First-principles data

* WSi₂ (space group Pnma, no. 62): DFT-LDA density of states within about 0.4 eV of the Fermi level 0.103 states/eV per atom
* Fe3Co6Ni2Pd4 (space group P1): DFT (r2SCAN) density of states within about 0.4 eV of the Fermi level 0.982 states/eV per atom, spin polarisation near the Fermi level -73.43 %, largest spin moment on one atom 2.926 μB
* FeCo9Ni2 (space group P3m1): HSE03 density of states within about 0.4 eV of the Fermi level 0.395 states/eV per atom, spin polarisation near the Fermi level -41.54 %, largest spin moment on one atom 3.147 μB
* Sn₅SSe₅Te₄ (space group P3m1, no. 156): DFT-LDA density of states within about 0.4 eV of the Fermi level 0.309 states/eV per atom
* HfScIr2 (space group Fm-3m): hybrid DFT (HSE06) density of states within about 0.4 eV of the Fermi level 0.586 states/eV per atom
* Ti₄Mn₃Fe (space group P4/mmm, no. 123): DFT (r2SCAN) density of states within about 0.4 eV of the Fermi level 1.072 states/eV per atom
* AlB₅N₃As₃ (space group Amm2, no. 38): rev-vdW-DF2 density of states within about 0.4 eV of the Fermi level 0.220 states/eV per atom
* Ag3TeSe4 (space group Pm-3m), C2/m order with 50% unlike pairs: mBEEF density of states within about 0.4 eV of the Fermi level 0.453 states/eV per atom
* E-phase TiNiSi, +2% uniaxial strain along [100]: WC density of states within about 0.4 eV of the Fermi level 0.539 states/eV per atom
* Ba₂SrCu₃As₃ (space group R32, no. 155), +1% uniaxial strain along [11-20], other dimensions held: vdW-DF2 density of states within about 0.4 eV of the Fermi level 0.269 states/eV per atom
* Zr₃CrSi₄C₈ (space group P1, no. 1): DFT (r2SCAN) density of states within about 0.4 eV of the Fermi level 0.209 states/eV per atom, spin polarisation near the Fermi level 48.67 %, largest spin moment on one atom 1.685 μB
* TiSn₂NbSe₈ (space group P3m1, no. 156), -3% biaxial strain in the (0001) plane: vdW-DF-cx density of states within about 0.4 eV of the Fermi level 0.319 states/eV per atom
* C₁₂H₁₆Cl₂AuN₄O₂ (space group P1̄, no. 2), -0.8% biaxial strain in the (001) plane: GAM (remark: doubtful: the average over energy may be far from the value at the Fermi level itself, and can even change the other way) density of states within about 0.4 eV of the Fermi level 0.074 states/eV per atom
* Ca₂Ni₆Cu₃Ag (space group Imm2, no. 44), +1.5% uniaxial strain along [001]: SOGGA density of states within about 0.4 eV of the Fermi level 1.012 states/eV per atom, energy relative to the unstrained cell 1.462 meV/atom, uniaxial stress, positive in tension 2.240 GPa
* Pb₂Bi₂S₅ (space group P3̄m1, no. 164): r²SCAN-L density of states within about 0.4 eV of the Fermi level 0.450 states/eV per atom
* CrPd₂Cu (space group Fmmm, no. 69): DFT (PBEsol) (remark: doubtful: it relaxed to a cell whose proportions differ from the given one's by over 8%) density of states within about 0.4 eV of the Fermi level 0.796 states/eV per atom, largest spin moment on one atom 2.720 μB
* GeSi₁₀C₅ (space group P3m1, no. 156): LAK density of states within about 0.4 eV of the Fermi level 0.133 states/eV per atom
* SiCoGe (space group Pnma, no. 62), -2% uniaxial strain along [010]: DFT (PBEsol) density of states within about 0.4 eV of the Fermi level 0.567 states/eV per atom, energy relative to the unstrained cell 2.578 meV/atom, uniaxial stress, positive in tension -2.703 GPa
* Ru₆Ga₅Sn (space group Cmmm, no. 65): DFT (PBEsol) density of states within about 0.4 eV of the Fermi level 0.759 states/eV per atom
* Fe₄CoMn₃B₄ (space group Amm2, no. 38): DFT (r2SCAN) density of states within about 0.4 eV of the Fermi level 0.549 states/eV per atom, spin polarisation near the Fermi level -22.26 %, largest spin moment on one atom 2.926 μB
* VNbTaO₆ (space group P4₂nm, no. 102), no spin: DFT (r2SCAN) density of states within about 0.4 eV of the Fermi level 0.418 states/eV per atom, energy relative to the ferromagnetic start 1044 meV per V atom
* RbMnSe₂ (space group C2/c, no. 15): DFT (r2SCAN) density of states within about 0.4 eV of the Fermi level 0.504 states/eV per atom, largest spin moment on one atom 3.360 μB
* InB₆N₄As₃ (space group Imm2, no. 44), -2.4% biaxial strain in the (010) plane, other dimensions held: MS1 density of states within about 0.4 eV of the Fermi level 0.056 states/eV per atom
* La₁₂Zn₃Al (space group P4/mmm, no. 123): TM density of states within about 0.4 eV of the Fermi level 1.280 states/eV per atom
* Sr₆FeCoC₈ (space group P1̄, no. 2), on the lattice of Ba6FeCoC8: DFT (PBEsol) density of states within about 0.4 eV of the Fermi level 0.473 states/eV per atom, spin polarisation near the Fermi level -29.14 %, largest spin moment on one atom 1.195 μB
* HfTiZr₂O₂ (space group Pm, no. 6), Pm order with 62% unlike pairs: DFT (r2SCAN) density of states within about 0.4 eV of the Fermi level 0.324 states/eV per atom, energy relative to the Pm order with 46% unlike pairs 4.848 meV/atom
* CrZr₂NbN₄ (space group I4̄m2, no. 119), spins ferromagnetic: DFT (r2SCAN) density of states within about 0.4 eV of the Fermi level 0.333 states/eV per atom, spin polarisation near the Fermi level 16.71 %, largest spin moment on one atom 3.088 μB
* Nb₂Sn₃Ge (space group Fdd2, no. 43), +2.4% uniaxial strain along [001]: r²SCAN+D3(BJ) density of states within about 0.4 eV of the Fermi level 0.493 states/eV per atom
* NbW₃S₃Se₅ (space group P3m1, no. 156), +2% biaxial strain in the (0001) plane: HSE06+D3(BJ) density of states within about 0.4 eV of the Fermi level 0.201 states/eV per atom
* Au₄SnGeSb₂ (space group Imma, no. 74), Imma order with 46% unlike pairs: vdW-DF-C09 density of states within about 0.4 eV of the Fermi level 0.416 states/eV per atom
* LuNi2Ge2 (space group I4/mmm): r²SCAN+SOC density of states within about 0.4 eV of the Fermi level 0.634 states/eV per atom
* Fe2CoNiGe8 (space group Immm), -1.6% biaxial strain in the (010) plane: HSE12s density of states within about 0.4 eV of the Fermi level 0.199 states/eV per atom, spin polarisation near the Fermi level -10.65 %, largest spin moment on one atom 1.999 μB